Formula & Symmetry & System & Method & Remark & ΔE$_{sub}$ [eV] \\
\hline
D022 VAl$_3$ & I4/mmm & Zr at the Al position (Zr$_{Al}$) (site 1 of 2), on 1 of 27 sublattice sites & DFT (LDA) & doubtful: it includes the strain energy of another functional's geometry & 0.62 \\